PBEsol gives Ag4LaMg2 in I4/mmm (on the lattice of SrMg2Ag4) a phonon-limited in-plane resistivity ρab at room temperature of 20.22 μΩ-cm, a phonon-limited resistivity along the c axis at room temperature of 17.53 μΩ-cm, a λe-ph of 0.420 and an electronic mean free path at room temperature of 7.408 nm.